DFT results

Ir (Fm-3m), in tension along [100], other stresses relaxed by RPBE => true tensile stress (at 1% tensile strain) 4.31 GPa, true tensile stress (at 2.5% tensile strain) 10.6 GPa, true tensile stress (at 5% tensile strain) 20.1 GPa, true tensile stress (at 7.5% tensile strain) 28.2 GPa, true tensile stress (at 10% tensile strain) 34.6 GPa
GaAs (F-43m), in uniaxial strain normal to (100), lateral lattice held by PBEsol => true tensile stress (at 36% tensile strain) 18.4 GPa, true tensile stress (at 39% tensile strain) 18.1 GPa, true tensile stress (at 42% tensile strain) 17.8 GPa